Calculated properties

We ran DFT-HSE06 on the Al_{Si}–B_{C} complex in 4H-carborundum (4H polytype, charge +1, spin 1/2, on the hexagonal site of Si and the quasi-cubic site of C, about Cs symmetry, nucleus: C with 4 Si at 1.89 to 1.91 Å, 2.85 Å from the atom with the most spin, mean of 2 alike) (remark: this charge is never the stable one; probably depends on the cell's size) and found that its A(¹³C) principal value (smallest in magnitude) is 1.38 MHz, its intermediate-magnitude principal value of the ¹³C hyperfine tensor is 1.84 MHz, its largest-magnitude principal value of the ¹³C hyperfine tensor is 14.4 MHz and its core contribution to A_iso(¹³C) is -4.86 MHz.
We ran DFT-HSE06 on B on C's site next to Mg on C's site in C (Fd-3m) (charge 0, spin 1/2, about Cs symmetry, nucleus: C with 3 C at 1.48 to 1.50 Å and 1 Mg at 1.87 Å, 2.92 Å from the atom with the most spin, mean of 2 alike) and found that its A(¹³C) principal value (smallest in magnitude) is 9.27 MHz, its intermediate-magnitude principal value of the ¹³C hyperfine tensor is 9.50 MHz, its largest-magnitude principal value of the ¹³C hyperfine tensor is 42.2 MHz and its core contribution to A_iso(¹³C) is -12.2 MHz.